Simulation summary

According to PBEsol, Pb_Ti (site 2 of 2) in monoclinic Ti2CaS4 (space group P2/m, No. 10) (25% Pb) has a lattice constant a of 6.195 Å, a lattice constant b of 3.709 Å, a lattice constant c of 6.626 Å, a mean distance from the doped site to its 6 nearest neighbours of 2.737 Å and a change in volume per atom of 7.356 %. At the PBE+D3(BJ) level, monoclinic SbBr3 (space group C2/m, No. 12) shows a lattice constant a of 6.980 Å, a lattice constant b of 12.10 Å, a lattice constant c of 6.806 Å, a density of 4.437 g/cm³, a mean distance to the nearest neighbour of 2.823 Å and a β of the conventional cell of 109.7 °. Experiment gives SbBr3 (phase not stated) a density of 4.35 g/cm³ (298 K). At the r²SCAN level, Ti_Nb in rhombohedral NbKO3 (1 in 7) shows a lattice constant a of 5.662 Å, a lattice constant c of 6.951 Å, a mean distance from the doped site to its 3 nearest neighbours of 1.884 Å and a change in volume per atom of -1.126 %. According to r2SCAN+rVV10, hexagonal Mo3TiS8 (space group P-6m2, No. 187) has a lattice constant a of 3.210 Å and a lattice constant c of 24.64 Å. At the PBE level, orthorhombic WTiO5 (space group Pmn21, No. 31) shows a lattice constant a of 3.802 Å, a lattice constant b of 3.939 Å, a lattice constant c of 12.66 Å, a density of 5.462 g/cm³, a mean distance to the nearest neighbour of 1.807 Å and a shortest distance between two atoms of 1.687 Å. At the r²SCAN level, monoclinic ordered In0.8Al0.2P0.4As0.6 (space group Cm, No. 8) shows a lattice constant a of 21.84 Å, a lattice constant b of 4.189 Å, a lattice constant c of 5.931 Å, a density of 4.914 g/cm³, a mean distance to the nearest neighbour of 2.520 Å and a β of the conventional cell of 105.7 °. At the PBEsol level, Ge_C in tetragonal Ti2CN (space group P4/mmm, No. 123) (1 in 8) shows a lattice constant a of 3.044 Å, a lattice constant c of 4.309 Å, a mean distance from the doped site to its 6 nearest neighbours of 2.312 Å and a change in volume per atom of 4.156 %. At the r²SCAN level, monoclinic Ga2AlB3N6 (space group Cm, No. 8) shows a lattice constant a of 4.985 Å, a lattice constant b of 8.633 Å, a lattice constant c of 5.015 Å, a density of 4.613 g/cm³, a mean distance to the nearest neighbour of 1.646 Å and a β of the conventional cell of 109.3 °. According to PBE, SnSiGe2 (space group P3m1) has a lattice constant a of 4.158 Å and a lattice constant c of 13.77 Å. At the LDA level, trigonal Sn3Ge4Si5 (space group P3m1, No. 156) shows a lattice constant a of 4.046 Å and a lattice constant c of 20.09 Å. At the r²SCAN level, rhombohedral ordered Hf0.2Zr0.6Ti0.2N (space group R3m, No. 160) shows a lattice constant a of 3.193 Å and a lattice constant c of 38.98 Å. According to r²SCAN, orthorhombic ScLa3 (space group Imm2, No. 44) has a lattice constant a of 3.725 Å, a lattice constant b of 11.76 Å and a lattice constant c of 6.278 Å. At the PBEsol level, Sc3InN4 (space group I4/mmm) shows a lattice constant a of 4.516 Å and a lattice constant c of 9.069 Å. According to PBE, a sheet of GeSe has a lattice constant a of 3.974 Å, a lattice constant b of 4.261 Å, a mean distance to the nearest neighbour of 2.530 Å, a height between the outermost atoms of 2.600 Å and a mean distance from Se to its 3 nearest neighbours of 2.621 Å. At the PBEsol level, Pd_Pt (site 2 of 8) in monoclinic ordered PtGe0.5Si0.5 (space group Pm, No. 6) (1 in 16) shows a lattice constant a of 5.679 Å, a lattice constant b of 3.628 Å, a lattice constant c of 12.05 Å, a mean distance from the doped site to its 10 nearest neighbours of 2.684 Å and a change in volume per atom of -0.168 %. At the PBEsol level, orthorhombic CoFe3 (space group Cmmm, No. 65) shows a lattice constant a of 2.796 Å, a lattice constant b of 3.976 Å, a lattice constant c of 7.938 Å, a density of 8.524 g/cm³, a mean distance to the nearest neighbour of 2.419 Å and a shortest distance between two atoms of 2.415 Å. At the PBE level, ilmenite-type SnMgO3 (space group R-3, No. 148) shows a lattice constant a of 5.330 Å, a lattice constant c of 14.28 Å, a density of 5.416 g/cm³, a mean distance to the nearest neighbour of 2.063 Å and a shortest distance between two atoms of 2.059 Å. In the lab, it shows a = 5.25, c = 14.09 Å (ilmenite, X-ray diffraction). According to PBE, rhombohedral CrTiCN (space group R3m, No. 160) (remark: not the ground state) has a lattice constant a of 3.006 Å and a lattice constant c of 14.34 Å. According to r2SCAN+D3(BJ), HfSn2S4Se2 (space group Cm) has a lattice constant a of 6.402 Å, a lattice constant b of 3.700 Å, a lattice constant c of 18.08 Å, a density of 5.446 g/cm³, a mean distance to the nearest neighbour of 2.591 Å and a mean distance from Hf to its 6 nearest neighbours of 2.606 Å. At the PBEsol level, S substituting for N (site 4 of 4) in α-Si3N4 (space group P31c) (1 in 16) shows a lattice constant a of 7.871 Å, a lattice constant c of 5.689 Å, a mean distance from the doped site to its 3 nearest neighbours of 2.178 Å and a change in volume per atom of 2.647 %. According to PBEsol, Sb substituting for Zr in Ruddlesden-Popper Ba2ZrO4 (space group I4/mmm) (1 in 5) has a lattice constant a of 4.194 Å, a lattice constant c of 13.43 Å, a mean distance from the doped site to its 6 nearest neighbours of 2.142 Å and a change in volume per atom of 0.593 %. According to r²SCAN, a vanadium substitutional on titanium in orthorhombic TiMgN2 (space group Pnma, No. 62) (12.5% V) has a lattice constant a of 6.053 Å, a lattice constant b of 4.257 Å, a lattice constant c of 7.066 Å, a mean distance from the doped site to its 5 nearest neighbours of 1.999 Å and a change in volume per atom of -0.512 %. At the PBE level, W3Mo (space group Cmmm) shows a lattice constant a of 3.174 Å, a lattice constant b of 4.495 Å, a lattice constant c of 9.002 Å, a density of 16.74 g/cm³, a mean distance to the nearest neighbour of 2.749 Å and a shortest distance between two atoms of 2.749 Å. At the PBEsol level, Sn substituting for Ga (site 3 of 3) in Sc2InGa3N6 (space group Pm) (1 in 6) shows a lattice constant a of 5.433 Å, a lattice constant b of 3.142 Å, a lattice constant c of 7.682 Å, a mean distance from the doped site to its 6 nearest neighbours of 2.220 Å and a change in volume per atom of 3.432 %. At the PBEsol level, a thin (11-20)-oriented layer of ordered In0.5Ga0.5N (about 8 Å thick (on the ordered crystal's own axes)) shows a lattice constant a of 5.493 Å, a lattice constant b of 5.804 Å, a mean distance to the nearest neighbour of 1.956 Å and a height between the outermost atoms of 7.068 Å. At the r²SCAN level, O_P in cubic BP (1 in 27) shows a lattice constant a of 4.517 Å, a mean distance from the doped site to its 4 nearest neighbours of 1.907 Å and a change in volume per atom of -0.977 %. At the PBE level, orthorhombic PdFeB2 (space group Pmn21, No. 31) shows a lattice constant a of 3.153 Å, a lattice constant b of 5.637 Å, a lattice constant c of 4.102 Å, a density of 8.377 g/cm³, a mean distance to the nearest neighbour of 1.995 Å and a mean distance from Pd to its 7 nearest neighbours of 2.381 Å. At the PBE level, Hg_Li (2-fold site) in hexagonal Li3As (space group P6/mmm, No. 191) (1 in 24) shows a lattice constant a of 4.537 Å, a lattice constant c of 4.926 Å, a mean distance from the doped site to its 2 nearest neighbours of 2.725 Å and a change in volume per atom of -0.025 %. At the PBEsol level, rhombohedral TaLi2PO6 (space group R3, No. 146) shows a lattice constant a of 4.918 Å and a lattice constant c of 12.71 Å. At the PBE level, cubic AgTe3 (space group Im-3m, No. 229) shows a lattice constant a of 6.142 Å, a density of 7.033 g/cm³, a mean distance to the nearest neighbour of 3.071 Å and a mean distance from Te to its 6 nearest neighbours of 3.071 Å. According to r²SCAN, Te substituting for As (next to 4 Al) in GaAl5N3As3 (space group P3m1) (1 in 12) has a lattice constant a of 3.588 Å, a lattice constant c of 17.45 Å, a mean distance from the doped site to its 4 nearest neighbours of 2.590 Å and a change in volume per atom of 1.724 %. According to LDA, Ga substituting for Si (site 3 of 7) in Si7CGe6 (space group Cm) (7.14% Ga) has a lattice constant a of 12.48 Å, a lattice constant b of 3.771 Å, a lattice constant c of 11.41 Å, a mean distance from the doped site to its 4 nearest neighbours of 2.389 Å and a change in volume per atom of 0.494 %.